{"formula": "Nb6WRh", "sg": "I4/mmm", "case": "(100) surface, 11.4 Å film", "xc": "DFT-PBEsol", "N(E) within ~0.2 eV of E_F [states/eV per atom]": 1.014}